Simulation summary

r2SCAN+DMFT at 600 K with a fixed double counting run on Ti4N in Cmmm finished: magnetic-ion share of the DMFT DOS at the gap edge where that share is smaller (0 if gapless or if a wide band sets the gap) = 0.00 %
r²SCAN run on Cr3MnB8 in R-3m, no spin finished: calculated E_gap = 0.0 eV
r2SCAN+rVV10 run on Bi2TlAsTe2 in P-3m1 (remark: without spin-orbit coupling) finished: calculated E_gap = 0.3 eV
r²SCAN run on ScGaO2 in P21/m finished: ΔHf = -2.7 eV atom⁻¹
r²SCAN run on HfY3La3SrO12(001) surface in P1 (remark: may be polar) finished: surface energy per unit area = 1.3 J/m^2
HSE run on IrYLaO5 in C2/m finished: calculated minimum vertical gap between the valence and conduction bands = 1.55 eV, calculated density = 7.31 g/cm³
r2SCAN+U run on Fe2BiAsO6 in Cmc2_1 finished: B0 = 61 GPa
r²SCAN run on GaIn2CoO6 in Amm2 finished: stabilization energy of the most stable spin configuration found, collinear or not, relative to the trial's own configuration = 0.0 meV per magnetic atom, energy gain of noncollinear order at fixed geometry = 0.0 meV per magnetic atom, energy gain of noncollinear order over the lowest collinear state = 0.0 meV per magnetic atom, energy gain of noncoplanar order over the lowest coplanar or collinear state = 0.0 meV per magnetic atom, magnetization allowing for noncollinear spins = 0.00 T, net magnetisation per magnetic atom with non-collinear spins allowed = 0.00 Bohr magnetons